Calculated properties

orthorhombic BaTiO3, [100] axis strained uniaxially by -2.4% by PBE => elastic strain energy 3.938 meV/atom, longitudinal stress in uniaxial tension (+) or compression (−) -3.824 GPa